GaBa<sub>2</sub>K<sub>2</sub>BO<sub>6</sub> (Cm) was studied in HSE06, where its mass per unit volume equals 4.261 g cm⁻³, its average nearest-neighbor distance ⟨d<sub>NN</sub>⟩ equals 1.910 Å, its lattice parameter along the a axis equals 10.14 Å, its lattice parameter b equals 6.141 Å, its c equals 6.843 Å and its conventional-cell β equals 104.4 deg. Ni<sub>3</sub>Ta<sub>4</sub> (P6/mmm) was studied in r²SCAN, where its mass per unit volume equals 14.67 g cm⁻³, its average nearest-neighbor distance ⟨d<sub>NN</sub>⟩ equals 2.546 Å, its lattice parameter along the a axis equals 4.863 Å, its c equals 4.974 Å and its Ni–neighbour distance averaged over the 4 closest atoms equals 2.432 Å. Within r²SCAN, GaHf<sub>2</sub>P (Cmcm) is found to have a mass per unit volume of 10.43 g cm⁻³, an average nearest-neighbor distance ⟨d<sub>NN</sub>⟩ of 2.524 Å, a lattice parameter along the a axis of 3.820 Å, a lattice parameter b of 20.29 Å, a c of 3.759 Å and a mean distance between the Hf site and its first-shell neighbors of 2.723 Å. Within r²SCAN, AgSeO3 (P21/m) is found to have a mass per unit volume of 6.263 g cm⁻³, an average nearest-neighbor distance ⟨d<sub>NN</sub>⟩ of 1.865 Å, a lattice parameter along the a axis of 5.318 Å, a lattice parameter b of 7.046 Å, a c of 6.798 Å and a conventional-cell β of 102.1 deg. Ti2TaPd3Ge3 (Amm2) was studied in r²SCAN, where its mass per unit volume equals 9.626 g cm⁻³, its average nearest-neighbor distance ⟨d<sub>NN</sub>⟩ equals 2.550 Å, its lattice parameter along the a axis equals 3.762 Å, its lattice parameter b equals 11.33 Å, its c equals 6.586 Å and its Ta-site bond length averaged over the 11 nearest neighbours equals 2.868 Å. SnPb<sub>3</sub>STe<sub>3</sub> (R3m) was studied in r²SCAN, where its mass per unit volume equals 7.488 g cm⁻³, its average nearest-neighbor distance ⟨d<sub>NN</sub>⟩ equals 3.136 Å, its lattice parameter along the a axis equals 4.492 Å, its c equals 43.98 Å and its Sn-site bond length averaged over the 6 nearest neighbours equals 3.177 Å. ZrHf<sub>3</sub> (Pm-3m) was studied in r²SCAN, where its mass per unit volume equals 11.46 g cm⁻³, its average nearest-neighbor distance ⟨d<sub>NN</sub>⟩ equals 3.178 Å, its lattice parameter along the a axis equals 4.495 Å and its Hf-site bond length averaged over the 12 nearest neighbours equals 3.178 Å. Within r²SCAN, Ga<sub>5</sub>P<sub>4</sub>As (Imm2) is found to have a mass per unit volume of 4.388 g cm⁻³, an average nearest-neighbor distance ⟨d<sub>NN</sub>⟩ of 2.367 Å, a lattice parameter along the a axis of 3.886 Å, a lattice parameter b of 19.42 Å, a c of 5.489 Å and a Ga-site bond length averaged over the 4 nearest neighbours of 2.379 Å. Within r²SCAN, Au2CuSbSe4 (I-42m) is found to have a mass per unit volume of 7.295 g cm⁻³, an average nearest-neighbor distance ⟨d<sub>NN</sub>⟩ of 2.476 Å, a lattice parameter along the a axis of 5.821 Å, a c of 12.03 Å and an Au–neighbour distance averaged over the 4 closest atoms of 2.577 Å. IrLiK<sub>2</sub>H<sub>6</sub> (P-3m1) was studied in HSE06, where its mass per unit volume equals 3.311 g cm⁻³, its average nearest-neighbor distance ⟨d<sub>NN</sub>⟩ equals 1.938 Å, its lattice parameter along the a axis equals 5.762 Å, its c equals 4.943 Å and its Li-site bond length averaged over the 6 nearest neighbours equals 2.021 Å. Within r²SCAN, A15 BiNb<sub>3</sub> is found to have a mass per unit volume of 10.55 g cm⁻³, an average nearest-neighbor distance ⟨d<sub>NN</sub>⟩ of 2.756 Å, a lattice parameter along the a axis of 5.354 Å and a Bi–neighbour distance averaged over the 12 closest atoms of 2.993 Å. When it is measured, a = 5.32 Å (β-W type, high-pressure phase). Within r2SCAN+rVV10, Mo<sub>4</sub>HfSe<sub>10</sub> (P-3m1) is found to have a mass per unit volume of 7.043 g cm⁻³, an average nearest-neighbor distance ⟨d<sub>NN</sub>⟩ of 2.568 Å, a lattice parameter along the a axis of 3.428 Å, a c of 31.32 Å and a Mo-site bond length averaged over the 6 nearest neighbours of 2.558 Å. In<sub>2</sub>La<sub>3</sub> (I4/mmm) was studied in PBEsol, where its mass per unit volume equals 7.232 g cm⁻³, its average nearest-neighbor distance ⟨d<sub>NN</sub>⟩ equals 3.328 Å, its lattice parameter along the a axis equals 4.092 Å, its c equals 17.73 Å and its In-site bond length averaged over the 8 nearest neighbours equals 3.359 Å. InYBr<sub>6</sub> (C2) was studied in HSE06+D3, where its mass per unit volume equals 4.107 g cm⁻³, its average nearest-neighbor distance ⟨d<sub>NN</sub>⟩ equals 2.706 Å, its lattice parameter along the a axis equals 6.963 Å, its lattice parameter b equals 12.05 Å, its c equals 6.965 Å and its conventional-cell β equals 109.1 deg. Within r²SCAN, Ga2AlIn2As5 (R3m) is found to have a mass per unit volume of 5.114 g cm⁻³, an average nearest-neighbor distance ⟨d<sub>NN</sub>⟩ of 2.500 Å, a lattice parameter along the a axis of 4.131 Å, a c of 50.81 Å and an As-site bond length averaged over the 4 nearest neighbours of 2.535 Å. Within r²SCAN, silicon diselenide (Fdd2) is found to have a mass per unit volume of 3.387 g cm⁻³, an average nearest-neighbor distance ⟨d<sub>NN</sub>⟩ of 2.286 Å, a lattice parameter along the a axis of 11.29 Å, a lattice parameter b of 23.26 Å, a c of 8.335 Å and a Si-site bond length averaged over the 4 nearest neighbours of 2.290 Å. In experiments on SiSe2 (Ibam), the density is 3.65 g/cm³. Ga<sub>2</sub>ZnSiAs<sub>3</sub>P (Cm) was studied in HSE06, where its mass per unit volume equals 4.690 g cm⁻³, its average nearest-neighbor distance ⟨d<sub>NN</sub>⟩ equals 2.348 Å, its lattice parameter along the a axis equals 7.920 Å, its lattice parameter b equals 7.923 Å, its c equals 6.774 Å and its conventional-cell β equals 125.5 deg. Within r²SCAN, Cu4SiP (R-3m) is found to have a mass per unit volume of 6.379 g cm⁻³, an average nearest-neighbor distance ⟨d<sub>NN</sub>⟩ of 2.356 Å, a lattice parameter along the a axis of 3.853 Å, a c of 19.03 Å and a mean distance between the Cu site and its first-shell neighbors of 2.518 Å. SnCuLiMgSe<sub>4</sub> (I-4) was studied in r²SCAN, where its mass per unit volume equals 4.449 g cm⁻³, its average nearest-neighbor distance ⟨d<sub>NN</sub>⟩ equals 2.482 Å, its lattice parameter along the a axis equals 5.802 Å, its c equals 11.74 Å, its Cu–neighbour distance averaged over the 4 closest atoms equals 2.441 Å and its Li–neighbour distance averaged over the 4 closest atoms equals 2.517 Å. Within r2SCAN+D3(BJ), VNb<sub>3</sub>S<sub>10</sub> (Pm) is found to have a mass per unit volume of 3.438 g cm⁻³, an average nearest-neighbor distance ⟨d<sub>NN</sub>⟩ of 2.240 Å, a lattice parameter along the a axis of 7.811 Å, a lattice parameter b of 4.652 Å, a c of 8.645 Å and a conventional-cell β of 91.36 deg. Sn2PbSiO8 (Cmm2) was studied in r²SCAN, where its mass per unit volume equals 7.327 g cm⁻³, its average nearest-neighbor distance ⟨d<sub>NN</sub>⟩ equals 1.912 Å, its lattice parameter along the a axis equals 6.582 Å, its lattice parameter b equals 6.622 Å, its c equals 6.247 Å and its Pb-site bond length averaged over the 6 nearest neighbours equals 2.141 Å. Within r²SCAN, Zn<sub>4</sub>Nb<sub>3</sub>Hf (I4/mmm) is found to have a mass per unit volume of 9.156 g cm⁻³, an average nearest-neighbor distance ⟨d<sub>NN</sub>⟩ of 2.832 Å, a lattice parameter along the a axis of 5.750 Å, a c of 7.885 Å and a Nb-site bond length averaged over the 12 nearest neighbours of 2.846 Å. Within r²SCAN, Y<sub>3</sub>CuN<sub>2</sub>S<sub>2</sub> (P-4m2) is found to have a mass per unit volume of 4.300 g cm⁻³, an average nearest-neighbor distance ⟨d<sub>NN</sub>⟩ of 2.308 Å, a lattice parameter along the a axis of 3.994 Å, a c of 10.23 Å and an Y-site bond length averaged over the 4 nearest neighbours of 2.394 Å. Within r²SCAN, Heusler Co<sub>2</sub>MnSi (-0.5% (001) biaxial strain) is found to have a mass per unit volume of 7.699 g cm⁻³, an average nearest-neighbor distance ⟨d<sub>NN</sub>⟩ of 2.414 Å, a min. Mn–1NN distance of 2.414 Å, a maximum distance from Mn to its first-shell neighbors of 2.414 Å and a strain component in the direction normal to (001) of 0.537 %.